Computed values

Q: What does DFT-PBEsol give for the (010) surface of imiterite (Ag2HgS2) (P21/c) (15.7 Å film)?
A: The electron affinity is 5.0 eV.

Q: What does r2SCAN+SOC give for zirconium on the uranium site in cubic USi3 (uranium trisilicide) (Pm-3m) (on 1 of 8 sublattice sites) (remark: doubtful: it includes the strain energy of another functional's geometry)?
A: The substitution energy is 0.8 eV.

Task: estimate the GAM result for tantalum on the calcium site (10-fold site) in orthorhombic Ca3SiO (Imma) (on 1 of 18 sublattice sites) (remark: doubtful: it includes the strain energy of another functional's geometry).
Answer: substitution energy 3.7 eV

Q: What does DFT (LDA) give for a neutral aluminum-on-gallium antisite defect (site 3 of 4) in monoclinic Ga2AlN2As (Pm) (pure-element reservoirs, 24-atom supercell) (remark: doubtful: it includes the strain energy of another functional's geometry)?
A: The formation energy is -1.1 eV.

Q: What does DFT-r2SCAN give for thallium on the cadmium site (site 1 of 2) in rhombohedral Cd2Zn5Te7 (R3m) (on 1 of 6 sublattice sites) (remark: doubtful)?
A: The net spin moment of the cell is 0.333 μB and the largest spin moment on one atom is 0.059 μB.

Q: What does DFT-PBEsol give for neutral interstitial cadmium in trigonal Cd3Hg2Zn3S8 (P3m1) (pure-element reservoirs, 48-atom supercell)?
A: The formation energy is 1.5 eV.

Task: estimate the DFT-PBEsol result for the (110) surface plane of monoclinic CaBi2O4 (C2/m) (13.3 Å slab).
Answer: ionization energy 5.6 eV

Task: estimate the r2SCAN+rVV10 result for tetragonal Zr2Co2Au (P4/mbm) (remark: doubtful: it includes the strain energy of another functional's geometry).
Answer: formation energy -0.3 eV/atom